Computed values

We ran vdW-DF-C09 on the Ni<sub>Cu</sub> defect in YCu<sub>4</sub>Al<sub>2</sub> [I4/mmm] (1 out of 16) and found that its electronic DOS in a window of about ±0.4 eV centered on the Fermi energy is 0.387 states/eV per atom.
When Sr<sub>3</sub>Pd<sub>8</sub>Au [C2/m] is calculated with PBEsol, the electronic DOS in a window of about ±0.4 eV centered on the Fermi energy is 0.649 states/eV per atom.
When the W<sub>i</sub><sup>0</sup> defect in Ta<sub>2</sub>W<sub>3</sub>S<sub>5</sub>Se<sub>5</sub> [Cm] (30 atoms/cell) is calculated with rVV10, the electronic DOS in a window of about ±0.4 eV centered on the Fermi energy is 0.268 states/eV per atom.
We ran r2SCAN on PdSn<sub>6</sub>Bi<sub>2</sub> [P31m] and found that its electronic DOS in a window of about ±0.4 eV centered on the Fermi energy is 0.427 states/eV per atom.
We ran PBEsol on a neutral O vacancy in RuCoPbO6 [P312] (27-atom cell) (remark: doubtful) and found that its electronic DOS in a window of about ±0.4 eV centered on the Fermi energy is 0.591 states/eV per atom, its spin polarization near the Fermi level is 9.70 %, its net magnetic moment of the simulation cell (spin only) is 2.429 μ_B and its maximum site-projected spin moment is 0.569 μ_B.
We ran PBEsol on Sc<sub>2</sub>CuAl [P4/mmm] and found that its electronic DOS in a window of about ±0.4 eV centered on the Fermi energy is 0.733 states/eV per atom.
We ran r2SCAN on Be<sub>6</sub>Nb<sub>8</sub>V [P4/mbm] (dopant pair: middle) and found that its electronic DOS in a window of about ±0.4 eV centered on the Fermi energy is 0.940 states/eV per atom and its energy change ΔE on forming the pair from isolated defects is 0.003 eV.
When MgZr<sub>2</sub>In<sub>5</sub> [Pbam] is calculated with HSE12s, the electronic DOS in a window of about ±0.4 eV centered on the Fermi energy is 0.349 states/eV per atom.